An isolated sheet of Ti2SeS3 was studied in DFT (PBEsol), where its electron affinity χ equals 5.9 eV.

A (001) slab of ZnSnO3 (No. 12) (11.6 Å thick layer) was studied in DFT (PBE), where its VBM depth below vacuum equals 7.7 eV.

A neutral Si self-interstitial in Co3NiSi8 (No. 47) (supercell size: 24 atoms, reference: pure elements) was studied in DFT (PBEsol), where its formation energy E_f equals 3.0 eV.

Substitutional Zn on the Na site in TlNaF2 (No. 166) (1 in every 7 substituted) was studied in PBEsol+U, where its theoretical widest DOS gap near the Fermi level EF equals 2.120 eV and its theoretical E_LUMO − E_HOMO equals 0.000 eV.

Within DFT (PBEsol), MgZnO2 (R-3m) is found to have an electron effective mass of 0.27 m_e.

Within r2SCAN meta-GGA, an isolated sheet of TaWS4 is found to have a DOS near EF (about ±0.4 eV) of 0.380 states/eV per atom.

A neutral vacant Se site (site 3 of 3) in SnGe3SSe3 (No. 6) (supercell size: 32 atoms, reference: pure elements) was studied in PET-MAD-S 1.6 (machine-learned potential) (remark: doubtful: it includes the strain energy of another functional's geometry), where its formation energy E_f equals 2.7 eV.

Sc2InGaAl2N6 (No. 5) was studied in optB88-vdW (remark: doubtful: it includes the strain energy of another functional's geometry), where its alloy formation enthalpy from the Imm2 parent compounds ScInAlN3 and ScGaAlN3 equals 8.409 meV per atom.

Within MACE-MPA-0+D3(BJ) (machine-learned potential), Cu substituting for Cd (site 2 of 2) in Cd2MgZnTe4 (I-4) (1 in 8) is found to have an energy of substitution of 0.9 eV.

Within DFT (PBEsol), substitutional Zn on the In site (next to 1 In and 3 Se) in In2Ga2S3Se (No. 156) (+1.5% biaxial strain in the (0001) plane, 1/8 doping) (remark: doubtful) is found to have a total magnetization of the cell of 0.002 μ_B and a max. atomic spin moment ms of 0.000 μ_B.

Within EAM (force field), a (10-11) slab of Ag (No. 166) (9.8 Å thick layer) is found to have a γ_surf of 0.7 J m-2. In the lab, Ag (Fm-3m) shows a mean surface energy of 1.12 J/m² (solid at melting point).

Ag2BrI (No. 12) was studied in PET-OMat-S (machine-learned potential), where its enthalpy of formation equals -0.4 eV atom⁻¹.

A (100) slab of ZnSiO3 (No. 12) (11.8 Å thick layer) was studied in AM05, where its VBM depth below vacuum equals 6.2 eV.

LaSc2BiO6 (R3) was studied in DFT (PBEsol), where its G_VRH equals 64.32 GPa, its VRH-averaged elastic modulus E equals 165.1 GPa, its elastic constant C11 equals 259.4 GPa and its elastic constant C12 equals 128.3 GPa.

A (11-20) slab of GeSnSSe (No. 160) (6.0 Å thick layer) was studied in DFT-LDA (remark: doubtful: it includes the strain energy of another functional's geometry), where its γ_surf equals 0.6 J m-2.

A neutral Th vacancy in Th2CeO6 (Immm) (36-atom cell, from the pure elements) was studied in r2SCAN meta-GGA (remark: doubtful: it includes the strain energy of another functional's geometry), where its formation energy E_f equals 19.8 eV.